Computed values

* gallium zinc oxide (amorphous, 1 Ga per 1 Zn), O atom (bonded to 1 Ga and 2 Zn; 3.81 Å from the defect) at interstitial H (charge +1; as a hydroxyl; nearest metals Ga at 2.4 Å, Zn at 2.6 Å, Ga at 3.2 Å, Zn at 3.4 Å and Zn at 3.6 Å): r2SCAN (remark: not checked against measurements; a learned potential made the glass; includes a lasting rearrangement of the glass; without the cell's charged background, about 0.2 eV higher per unit of positive charge; with the core hole its sign may differ) initial-state oxygen 1s core-electron binding energy minus its mean value in the film without defects -0.33 eV, O 1s BE shift (initial state only, same atom, defective minus pristine) 0.08 eV
* low-density amorphous InGaZnO$_{4}$ (5.53 g/cm³), O atom (bonded to 2 Ga and 1 Zn; 3.30 Å from the defect) at an O vacancy (charge 0; the missing O was bonded to 2 In and 2 Ga; nearest metals Ga at 1.8 Å, In at 1.9 Å, Ga at 2.4 Å, In at 2.6 Å and Ga at 3.4 Å): r2SCAN (remark: not checked against measurements; a learned potential made the glass; with the core hole its sign may differ) initial-state oxygen 1s core-electron binding energy minus its mean value in the film without defects -0.62 eV, O 1s BE shift (initial state only, same atom, defective minus pristine) -0.27 eV
* indium gallium oxide (amorphous, 1 In per 5 Ga), O atom (bonded to 1 In and 2 Ga; 3.29 Å from the defect) at interstitial H (charge -1; as H on metal; nearest metals Ga at 1.6 Å, In at 2.1 Å, Ga at 3.0 Å, Ga at 3.0 Å and Ga at 3.3 Å): r2SCAN (remark: not checked against measurements; a learned potential made the glass; usually not the lowest form at this charge; without the cell's charged background, about 0.2 eV higher per unit of positive charge; with the core hole its sign may differ) initial-state oxygen 1s core-electron binding energy minus its mean value in the film without defects -0.28 eV, O 1s BE shift (initial state only, same atom, defective minus pristine) -0.02 eV
* amorphous In-Ga-Zn oxide (In:Ga:Zn = 3:2:1), O atom (bonded to 1 In and 2 Ga; to 2 In and 2 Ga without the defect; 3.05 Å from the defect) at interstitial H (charge +1; as a hydroxyl; nearest metals Ga at 2.4 Å, Zn at 2.5 Å, Ga at 2.8 Å, Zn at 2.9 Å and Ga at 3.1 Å): r2SCAN (remark: not checked against measurements; a learned potential made the glass; without the cell's charged background, about 0.2 eV higher per unit of positive charge; with the core hole its sign may differ) initial-state oxygen 1s core-electron binding energy minus its mean value in the film without defects 0.86 eV, O 1s BE shift (initial state only, same atom, defective minus pristine) -0.49 eV
* amorphous In-Zn oxide (In:Zn = 1:2), O atom (bonded to 4 Zn; 3.23 Å from the defect) at an O vacancy (charge +2; the missing O was bonded to 4 Zn; nearest metals Zn at 2.0 Å, Zn at 2.1 Å, Zn at 2.3 Å, Zn at 2.5 Å and Zn at 3.5 Å): r2SCAN (remark: not checked against measurements; a learned potential made the glass; includes a lasting rearrangement of the glass; without the cell's charged background, about 0.2 eV higher per unit of positive charge; with the core hole its sign may differ) initial-state oxygen 1s core-electron binding energy minus its mean value in the film without defects 0.90 eV, O 1s BE shift (initial state only, same atom, defective minus pristine) 0.31 eV
* indium zinc oxide (amorphous, 5 In per 1 Zn), O atom (bonded to 3 In and 1 Zn; 2.89 Å from the defect) at an O vacancy holding two H (charge +2; as one H on metal and a hydroxyl; the missing O was bonded to 3 In; nearest metals In at 2.0 Å, In at 2.1 Å, In at 2.3 Å, Zn at 3.4 Å and In at 3.6 Å): r2SCAN (remark: not checked against measurements; a learned potential made the glass; without the cell's charged background, about 0.2 eV higher per unit of positive charge; with the core hole its sign may differ) initial-state oxygen 1s core-electron binding energy minus its mean value in the film without defects -0.15 eV, O 1s BE shift (initial state only, same atom, defective minus pristine) 0.12 eV
* indium gallium oxide (amorphous, 2 In per 1 Ga), O atom (neighbours In at 2.08 Å (which has 5 O), In at 2.13 Å (6 O), In at 2.27 Å (6 O), In at 2.47 Å (7 O)), pristine structure from quench run 8: r2SCAN (remark: not checked against measurements; a learned potential made the glass) initial-state oxygen 1s core-electron binding energy minus its mean value in the film without defects 0.13 eV
* indium zinc oxide (amorphous, 1 In per 5 Zn), O atom (bonded to 2 In and 1 Zn; 3.46 Å from the defect) at interstitial H (charge -1; as a hydroxyl; nearest metals Zn at 2.5 Å, Zn at 2.5 Å, Zn at 2.5 Å, Zn at 2.6 Å and Zn at 3.1 Å): r2SCAN (remark: not checked against measurements; a learned potential made the glass; it may ionize in a larger cell; metals trap two of the electrons, and in HSE06 such forms are almost never as stable as charge +1; without the cell's charged background, about 0.2 eV higher per unit of positive charge; with the core hole its sign may differ) initial-state oxygen 1s core-electron binding energy minus its mean value in the film without defects -0.35 eV, O 1s BE shift (initial state only, same atom, defective minus pristine) -0.08 eV
* gallium zinc oxide (amorphous, 2 Ga per 1 Zn), O atom (bonded to 3 Ga; 3.41 Å from the defect) at interstitial H (charge -1; as a hydroxyl; nearest metals Ga at 2.4 Å, Zn at 2.5 Å, Ga at 2.7 Å, Zn at 2.8 Å and Ga at 2.9 Å): r2SCAN (remark: not checked against measurements; a learned potential made the glass; metals trap two of the electrons; includes a lasting rearrangement of the glass; without the cell's charged background, about 0.2 eV higher per unit of positive charge; with the core hole its sign may differ) initial-state oxygen 1s core-electron binding energy minus its mean value in the film without defects 0.47 eV, O 1s BE shift (initial state only, same atom, defective minus pristine) -0.01 eV
* indium zinc oxide (amorphous, 2 In per 1 Zn), O atom (bonded to 3 In; 2.70 Å from the defect) at an O vacancy (charge +2; the missing O was bonded to 3 In; nearest metals In at 2.4 Å, In at 2.5 Å, Zn at 2.8 Å, In at 3.2 Å and In at 3.4 Å): r2SCAN (remark: not checked against measurements; a learned potential made the glass; without the cell's charged background, about 0.2 eV higher per unit of positive charge; with the core hole its sign may differ) initial-state oxygen 1s core-electron binding energy minus its mean value in the film without defects 0.06 eV, O 1s BE shift (initial state only, same atom, defective minus pristine) 0.29 eV
* a-In–Ga–Zn–O with cation ratio In:Ga:Zn = 3:1:2, O atom (bonded to 2 In and 1 Ga; 1.97 Å from the defect) at interstitial H (charge +1; as a hydroxyl; nearest metals In at 2.4 Å, In at 2.4 Å, Ga at 2.4 Å, Zn at 2.6 Å and Zn at 3.2 Å): r2SCAN (remark: not checked against measurements; a learned potential made the glass; without the cell's charged background, about 0.2 eV higher per unit of positive charge; with the core hole its sign may differ) initial-state oxygen 1s core-electron binding energy minus its mean value in the film without defects -0.33 eV, O 1s BE shift (initial state only, same atom, defective minus pristine) 0.34 eV
* a-In–Ga–Zn–O with cation ratio In:Ga:Zn = 2:1:3, O atom (bonded to 2 In and 2 Zn; 2.66 Å from the defect) at an O vacancy holding one H (charge -1; as H on metal; the missing O was bonded to 2 In and 2 Zn; nearest metals Zn at 1.8 Å, Zn at 1.9 Å, In at 2.4 Å, In at 3.1 Å and Zn at 3.5 Å): r2SCAN (remark: not checked against measurements; a learned potential made the glass; the structure isn't a minimum in HSE06; it may ionize in a larger cell; metals trap two of the electrons, and in HSE06 such forms are almost never as stable as charge +1; without the cell's charged background, about 0.2 eV higher per unit of positive charge; with the core hole its sign may differ) initial-state oxygen 1s core-electron binding energy minus its mean value in the film without defects 0.40 eV, O 1s BE shift (initial state only, same atom, defective minus pristine) 0.33 eV
* a-In–Ga–Zn–O with cation ratio In:Ga:Zn = 1:4:1, O atom (bonded to 1 In and 3 Ga; 3.73 Å from the defect) at an O vacancy (charge +2; the missing O was bonded to 3 In and 1 Ga; nearest metals In at 2.4 Å, In at 2.5 Å, In at 2.5 Å, Ga at 2.5 Å and Ga at 3.2 Å): r2SCAN (remark: not checked against measurements; a learned potential made the glass; includes a lasting rearrangement of the glass; without the cell's charged background, about 0.2 eV higher per unit of positive charge; with the core hole its sign may differ) initial-state oxygen 1s core-electron binding energy minus its mean value in the film without defects 0.19 eV, O 1s BE shift (initial state only, same atom, defective minus pristine) -0.25 eV
* indium gallium oxide (amorphous, 1 In per 1 Ga), O atom (bonded to 3 In and 1 Ga; to 2 In and 1 Ga without the defect; 3.58 Å from the defect) at an O vacancy with one H 3.4 Å away (charge -1; as H on metal; the missing O was bonded to 3 In and 1 Ga; the metals nearest to the vacant site are In at 1.5 Å, In at 2.0 Å, Ga at 2.2 Å, In at 3.3 Å and Ga at 3.6 Å): r2SCAN (remark: not checked against measurements; a learned potential made the glass; metals trap two of the electrons, and in HSE06 such forms are almost never as stable as charge +1; without the cell's charged background, about 0.2 eV higher per unit of positive charge; with the core hole its sign may differ) initial-state oxygen 1s core-electron binding energy minus its mean value in the film without defects 0.24 eV, O 1s BE shift (initial state only, same atom, defective minus pristine) 0.03 eV
* a-In–Ga–Zn–O with cation ratio In:Ga:Zn = 2:1:1, O atom (bonded to 2 In and 1 Zn; to 3 In and 1 Zn without the defect; 2.66 Å from the defect) at interstitial H (charge -1; as a hydroxyl; nearest metals Zn at 2.6 Å, In at 2.7 Å, In at 3.0 Å, In at 3.1 Å and In at 3.1 Å): r2SCAN (remark: not checked against measurements; a learned potential made the glass; metals trap two of the electrons, and in HSE06 such forms are almost never as stable as charge +1; includes a lasting rearrangement of the glass; without the cell's charged background, about 0.2 eV higher per unit of positive charge; with the core hole its sign may differ) initial-state oxygen 1s core-electron binding energy minus its mean value in the film without defects -0.11 eV, O 1s BE shift (initial state only, same atom, defective minus pristine) -0.39 eV
* amorphous Ga-Zn oxide (Ga:Zn = 1:2), O atom (bonded to 1 Ga and 3 Zn; 3.75 Å from the defect) at an O vacancy holding one H (charge -1; as H on metal; the missing O was bonded to 1 Ga and 3 Zn; nearest metals Zn at 1.8 Å, Zn at 1.9 Å, Ga at 2.3 Å, Zn at 2.4 Å and Zn at 3.3 Å): r2SCAN (remark: not checked against measurements; a learned potential made the glass; metals trap two of the electrons, and in HSE06 such forms are almost never as stable as charge +1; includes a lasting rearrangement of the glass; without the cell's charged background, about 0.2 eV higher per unit of positive charge; with the core hole its sign may differ) initial-state oxygen 1s core-electron binding energy minus its mean value in the film without defects -0.09 eV, O 1s BE shift (initial state only, same atom, defective minus pristine) -0.05 eV